DFT results

crystal  symmetry  system  functional  remark  result
Ru  P6$_3$/mmc  O at an interstitial site ($\mathrm{O_{i}}$), most stable position, O coordination: 4 Ru  DFT-r2SCAN  rough, from a coarse k-mesh  relaxation volume 11.1 Å^3
rutile-phase TiO$_2$ containing 1 Pb in place of Ti and 2 F in place of O per 8 formula units  -  zero-stress geometry, most favorable configuration found, SG Imm2, directions from the ideal rutile cell, a ≤ b  r2SCAN+rVV10  this method missed its lab check; undoped rutile TiO2 comes out much too soft  soft-mode wavenumber along a 211 cm-1; soft phonon frequency for polarization along b 211 cm-1; polar soft-mode frequency ω$_{SM}$ along c 206 cm-1; fractional soft-mode contribution to ε$_{ion}$ along a 0.38; soft-mode fraction of the ionic dielectric constant along b 0.38; soft-mode dielectric strength normalised to the sum over all polar phonons (E ∥ c) 0.15
W(CO) adsorbed on Si-terminated t-WSi$_2$(112)  -  -  optB88-vdW//rev-vdW-DF2  the same calculation in rev-vdW-DF2 missed its lab check  E$_f$ (vs. W(s), CH$_4$(g), H$_2$O(g), H$_2$(g)) 1.94 eV
(Zn, W)-codoped w-GaN with Zn on 6.25% and W on 2.08% of cation sites  -  0 GPa, Ga$_{44}$Zn$_3$WN$_{48}$ quasirandom supercell, single configuration  DFT (LDA)  not checked against measurements  √(C$_{33}$^D/ρ) 7.77 km s⁻¹
BN  F$\bar{4}$3m  H at an interstitial site ($\mathrm{H_{i}}$), growth conditions chosen to minimise the dopant's formation energy, H chemical potential -0.71 eV referenced to the element  r2SCAN with HSE06 band edges  not checked against measurements  defect formation energy ΔH$_D$,q (q = +1, E$_F$ = E$_V$) 1.99 eV; defect formation energy ΔH$_D$,q (q = 0, E$_F$ = E$_V$) 5.91 eV; defect formation energy ΔH$_D$,q (q = -1, E$_F$ = E$_V$) 10.05 eV; defect formation enthalpy with the Fermi energy at midgap 4.88 eV
OH/NH-terminated β-Si$_3$N$_4$(0001) (6.0 and 6.0 nm⁻², respectively)  -  recoil ejection of Si(OH) from the surface, recoil group: whole Si(OH), direction: outward normal, Si-N bonds to surface: 3, depth of group's Si below highest atom: 1.31 Å, cell: 1.50 nm², temperature: 0 K  r2SCAN+rVV10 on r2SCAN geometries  not checked against measurements  energy to remove a neutral Si(OH) fragment to infinity without any relaxation 13.43 eV
sapphire (Al$_2$O$_3$)  -  substitutional H impurity at the O site ($\mathrm{H_{O}}$), net charge -1, off-centre H in the optimised geometry, akin to an interstitial with an adjacent vacancy  DFT-r2SCAN  -  H–Al distance (4th nearest Al among the neighbors of H and of its original site) 2.60 Å; k$_{stretch}$(H–Al) for the 4th closest Al to H among those adjacent to it or to its initial site -0.1 eV/Å²; H–Al distance (5th nearest Al among the neighbors of H and of its original site) 3.46 Å; k$_{stretch}$(H–Al) for the 5th closest Al to H among those adjacent to it or to its initial site -0.6 eV/Å²
C on O's site in free-standing monolayer SnO  -  -  r2SCAN+rVV10  such values missed their lab check  (+/2+) charge transition level above the VBM 0.24 eV; (+/2+) charge transition level below the CBM 3.18 eV; absolute (+2/+1) transition level (vacuum level = 0) -5.61 eV; (0/+) charge transition level above the VBM 0.76 eV; (0/+) charge transition level below the CBM 2.66 eV; absolute (+1/0) transition level (vacuum level = 0) -5.09 eV
baddeleyite-type HfO$_2$  -  H-N pair ($\mathrm{H_{i}}$–$\mathrm{N_{i}}$), charge 0, C1 symmetry, local vibrational mode: the highest of 4, mainly a stretch of N-H  DFT-r2SCAN  -  single-mode anharmonic fundamental ν$_{01}$ 3222 cm-1; anharmonic v = 0 → 2 transition wavenumber 6258 cm-1; anharmonic fundamental frequency with H replaced by D 2389 cm-1; anharmonic isotopic frequency ratio ν_H/ν$_D$ 1.348; relative frequency shift due to anharmonicity Δν$_{anh}$/ν$_{harm}$ -5.2 %
dissociation of CH$_3$NH$_2$* into CH$_2$NH$_2$* and H* on the Si-terminated TiSi(210) surface (lattice parameters b < c < a)  -  -  RPBE//rev-vdW-DF2  -  activation barrier relative to the adsorbed reactant 1.44 eV; apparent activation energy relative to the gas-phase reactant 0.66 eV
4H-SiC  -  substitutional Mg impurity at the Si site ($\mathrm{Mg_{Si}}$), 4H polytype, charge 0, spin 1, on the quasi-cubic site of Si, about Cs symmetry, nucleus: Si with 4 C at 1.86 to 1.90 Å, 1.86 Å from the atom with the most spin  DFT-HSE06  the isotropic part lacks core polarization  ²⁹Si principal hyperfine coupling constant (smallest in magnitude) 14.2 MHz; ²⁹Si A-tensor principal component of second-largest magnitude 14.3 MHz; largest-magnitude principal value of the ²⁹Si hyperfine tensor 14.6 MHz
silver substituted for silicon at the Σ11 (113)[1$\bar{1}$0] symmetrical tilt grain boundary in fluorite-structured CoSi$_2$  -  Γ = 1/0.94 atoms/nm²  DFT-PBEsol  not checked against measurements  solute binding energy at the most stable site relative to a substitutional site in bulk CoSi$_2$, negative if bound -1.36 eV
the gas-phase dissociative ionization e⁻ + InClBr → InBr⁺ + Cl + 2 e⁻  -  -  r2SCAN-D4//ωB97X-D3(BJ)  not checked against measurements  E$_{th}$ (thermochemical, 0 K) 11.27 eV
silicon oxidation by aqueous H$_2$O$_2$ in the cluster approximation (Si-Si bond of Si(SiH$_3$)$_2$(OH)-SiH$_3$)  -  6 extra explicit H2O, [etchant] = 1 M, multistep oxidation pathway  ωB97M-V/SMD//B3LYP-D4  this method missed its lab check  gas-phase electronic contribution to ΔG‡ at 25 °C 23.3 kJ/mol; implicit solvation contribution to the free energy barrier at 25 °C 9.3 kJ/mol; ΔZPVE term in ΔG‡ (25 °C) -0.7 kJ/mol; thermal enthalpy term in the activation free energy at 25 °C -1.0 kJ/mol; ΔG‡ − ΔH‡ at 25 °C (entropic term, −TΔS‡) 56.8 kJ/mol
aqueous cleavage of the Si-Si bond of SiH2(OH)-SiH2BH3⁻ (a cluster model of boron-doped silicon) by OH⁻  -  3 extra explicit H2O, [etchant] = 1 M, associative pathway  ωB97M-V/C-PCM//B3LYP-D4  this method missed its lab check; the change with temperature is unreliable; continuum solvation is poor at so high a charge; B3LYP-D4 and ωB97M-V disagree, so the saddle may be misplaced  base-10 logarithm of the per-bond Eyring rate in s⁻¹ at 80 °C and an etchant concentration of 1 mol L⁻¹ -2.2
single gas-phase pair of neutral Zr and Sb atoms  -  lowest state identified, spin-unrestricted SCF  scalar-relativistic Hartree-Fock  unlike r2SCAN's  difference between the numbers of majority- and minority-spin electrons at 0.4 Å 3; difference between the numbers of majority- and minority-spin electrons at 0.45 Å 3; difference between the numbers of majority- and minority-spin electrons at 1.2 Å 3; difference between the numbers of majority- and minority-spin electrons at 2 Å 3; difference between the numbers of majority- and minority-spin electrons at 2.2 Å 3; difference between the numbers of majority- and minority-spin electrons at 2.4 Å 3
formerly bare MgO(100) after exchanging 0.7 O per nm² for Br at 2 Br per O  -  surface unit cell of 1.41 nm²  HSE06//r2SCAN+rVV10  -  ΔV$_{vac}$ relative to the unmodified surface, referenced to the bulk-like potential in the slab interior 1.31 eV
amorphous In-Ga-Zn-O (In:Ga:Zn = 3:1:2)  -  Zn atom (bonded to 4 O; 3.21 Å from the defect) at an O vacancy (charge +2; the missing O was bonded to 3 In and 1 Ga; nearest metals Ga at 2.2 Å, In at 2.3 Å, In at 2.4 Å, In at 2.5 Å and Zn at 3.2 Å)  LAK on r2SCAN geometries  such values missed their lab check; a learned potential made the glass  C_Q (e²qQ/h) of ⁶⁷Zn 20.0 MHz
monoclinic ZrO2  P21/c  Al migration by the interstitial mechanism, path: the lowest for long-range travel within one plane, charge +3  DFT-HSE06  not checked against measurements  lowest eigenvalue of the saddle-point elastic dipole tensor relative to the orientation-averaged ground state (positive for lattice expansion) -13.0 eV; ΔP$_2$ (ΔP$_1$ ≤ ΔP$_2$ ≤ ΔP$_3$), principal values of the saddle-point elastic dipole minus the orientation-averaged ground-state dipole, positive = expansive 8.3 eV; maximum eigenvalue of the elastic dipole difference P$_{saddle}$ − ⟨P$_{gs}$⟩, with ⟨ ⟩ the average over orientations (positive = expansive) 17.9 eV
dissociation of adsorbed Ti(NH)Br into adsorbed TiNBr and H on the N/Ti-terminated TiN(100) surface  -  -  harmonic transition-state theory on optB88-vdW//rev-vdW-DF2  the same calculation in rev-vdW-DF2 missed its lab check on barriers; the barrier may be too low, as DFT didn't follow the whole path  log10(k$_1$/s⁻¹), forward step, T = 200 °C 3.3; log10(k$_1$/s⁻¹), forward step, T = 300 °C 4.9; log10(k$_1$/s⁻¹), forward step, T = 400 °C 6.0; log₁₀(k_−1/s⁻¹), reverse step, per site with θ = 1 for each reacting adsorbate, T = 300 °C 11.8
V_O+H complex in a-GaZnO with Ga:Zn = 5:1  -  H attached to Ga (1.55 Å) and a second Ga (2.13 Å), 2.48 Å from the closest O, charge state q = +1  DFT-r2SCAN  a learned potential made the glass; this method's wavenumbers just missed their lab check  wavenumber of the stiffest harmonic H mode 1949 cm-1; Bader charge of H -0.39 e
amorphous In-Ga-Zn oxide (In:Ga:Zn = 1:4:1)  -  In atom (neighbours O at 2.01, 2.08, 2.10, 2.10 and 2.24 Å; nearest metal Ga at 3.00 Å; 3.69 Å from the defect) at an O vacancy (charge +1; the missing O was bonded to 2 Ga; nearest metals Ga at 1.9 Å, Ga at 2.4 Å, Zn at 2.7 Å, Ga at 2.9 Å and Zn at 3.0 Å)  DFT-r2SCAN  not checked against measurements; a learned potential made the glass; this method's Ga and In couplings were 30 to 70% too small in two measured radicals; the isotropic part lacks core polarization; this form is never the stable one in HSE06  ¹¹⁵In hyperfine tensor average (A$_{xx}$ + A$_{yy}$ + A$_{zz}$)/3 67.3 MHz; ¹¹⁵In hyperfine coupling tensor principal component (smallest in magnitude) 66.4 MHz; intermediate-magnitude principal value of the ¹¹⁵In hyperfine tensor 66.9 MHz; strongest principal hyperfine coupling to the indium-115 nucleus 68.6 MHz
Si-O bond-breaking step in the wet etch of Si(OH)$_3$-OSn(OH)$_3$ (cluster model of Sn silicate) by aqueous F⁻  -  3 extra explicit H2O, [etchant] = 1 M, associative pathway  PBE0-D3(BJ)/SMD//B3LYP-D4  this method missed its lab check; the metal has fewer neighbors than in many solids, so may react far more easily than its film; the metal may hold too few waters; forms with a further bridge, which can be much lower, were left out  ΔG‡ at 25 °C (maximum rise in G from the reactants or any prior minimum) 61.0 kJ/mol; base-10 logarithm of the per-bond Eyring rate in s⁻¹ at 25 °C and an etchant concentration of 1 mol L⁻¹ 2.1
AlTiN$_2$  I4$_1$/amd  Ag diffusion by exchange with a vacancy, ordered-alloy cell, substitutional defect at N as a complex with a N monovacancy  DFT-r2SCAN  not checked against measurements; activation energies built on it missed their lab check  E$_m$ in the (001) plane 3.70 eV; E$_m$ (3D), upper bound 4.06 eV; peak energy of the highest impurity–vacancy exchange step, measured from the most strongly bound impurity–vacancy pair 1.81 eV